With r2SCANh, we obtain for CsLiZnCl₄ (space group I4̄) a computed least direct gap of 6.40 eV, a density of 2.57 g/cm³ and an energy above competing phases of 17 meV/atom.
With HSEsol, we obtain for LiAlPo₂ (space group I4̄2d) a computed least direct gap of 2.04 eV, a density of 5.84 g/cm³ and an energy above competing phases of -26 meV/atom.